MACE-MPA-0 (machine-learned potential) gives RbMgP3O6 (space group R3) a B0 of 28 GPa.

PBEsol predicts that MoCo2Al3 (space group No. 123) has a B0 of 188 GPa.

vdW-DF3-opt2 predicts that Rb2SeF4Br2 (space group No. 139) has a B0 of 18 GPa.

SevenNet-l3i5 (machine-learned potential) predicts that LiBaBi (space group No. 129) has a B0 of 28 GPa.

PET-OMAD-S (machine-learned potential) predicts that Si3Ge11 (space group No. 160) has a B0 of 69 GPa.

PBEsol predicts that Cs4TlI4Cl (space group No. 79) has a B0 of 11 GPa.

PBEsol predicts that TiW2Ru5Al2 (space group No. 123) has a B0 of 261 GPa.

SevenNet-0 (machine-learned potential) predicts that MgSb2O6 (space group No. 162) has a B0 of 106 GPa.

PBEsol gives Ta3NbNi2 (space group No. 38) a B0 of 212 GPa.

PET-OMAD-S (machine-learned potential) gives Li3YAs2 (space group P-3m1) a B0 of 54 GPa.

PBEsol predicts that RhPt2Pd (space group P4/mmm) has a B0 of 267 GPa.

HSE06+D3(BJ) gives LaYLuF3Br6 (space group Cm) a B0 of 26 GPa.

PBEsol predicts that LiZrPdGa (space group F-43m) has a B0 of 126 GPa.

MACE-MPA-0+D3(BJ) (machine-learned potential) gives TlInH2S2 (space group No. 2) (remark: doubtful: it relaxed to a cell whose proportions differ from the given one's by over 8%) a B0 of 15 GPa.

PBEsol gives Pb8SSe6Te (space group No. 65) a B0 of 53 GPa.

MACE-MPA-0 (machine-learned potential) predicts that Ag2Cu2TiSe4 (space group I-42m) has a B0 of 48 GPa.

PBEsol gives ScRhIr2 (space group No. 123) a B0 of 252 GPa.

rVV10 predicts that Hf2ZrS2Se4 (space group No. 12) has a B0 of 36 GPa.

PBEsol predicts that Zr2TaRu6Al3 (space group No. 65) has a B0 of 220 GPa.

PET-MAD-S 1.6 (machine-learned potential) gives K2Li4AsSb (space group No. 25) a B0 of 21 GPa.

MACE-MPA-0 (machine-learned potential) gives Zr4CO3 (space group No. 221) a B0 of 249 GPa.

SevenNet-0 (machine-learned potential) predicts that Ca2TaNbO7 (space group Cm) has a B0 of 84 GPa.

PET-OMAD-S (machine-learned potential) predicts that Mo2W5 (space group R-3m) has a B0 of 286 GPa.

PET-OMat-S (machine-learned potential) predicts that CaGaAlSe4 (space group Cmcm) has a B0 of 43 GPa.

PET-OMat-S (machine-learned potential) predicts that Mg3BeSTe3 (space group No. 160) has a B0 of 43 GPa.

PBEsol gives NbTiC (space group No. 59) a B0 of 194 GPa.

PBEsol predicts that MnSn4 (space group Im-3m) has a B0 of 56 GPa.

MACE-MPA-0 (machine-learned potential) gives LaCu2Ga (space group R-3m) a B0 of 64 GPa.

PBEsol gives In3Cr2NiO6 (space group No. 12) (remark: not the ground state) a B0 of 148 GPa.

SevenNet-0+D3(BJ) (machine-learned potential) predicts that LaYV2O8 (space group I-4m2) has a B0 of 119 GPa.

PET-OMAD-S (machine-learned potential) predicts that Lu2ScZrP4 (space group P2/m) has a B0 of 97 GPa.

HISS gives GdAgO (space group No. 129) a B0 of 67 GPa.